Simulation summary

When Hf<sub>3</sub>Ti<sub>3</sub>Mo<sub>2</sub>N<sub>8</sub> (space group P2/m) is calculated with SOGGA (remark: doubtful: the cell and its end members may not have kept one structure), the enthalpy of mixing ΔH<sub>mix</sub> from the R-3m end members Ti<sub>3</sub>MoN<sub>4</sub> and Hf<sub>3</sub>MoN<sub>4</sub> is 21.47 meV atom⁻¹.